First-principles data

DFT-HSE06 gives the N–O complex (NP–OP) in ZB InP (charge 0, spin 1/2, about Cs symmetry, nucleus: P with 4 In at 2.55 to 2.63 Å, 2.63 Å from the atom with the most spin, mean of 2 alike) (remark: the isotropic part lacks core polarization) a weakest principal phosphorus-31 hyperfine coupling of 152 MHz, a median-magnitude eigenvalue of A(³¹P) of 155 MHz and a strongest principal phosphorus-31 hyperfine coupling of 217 MHz.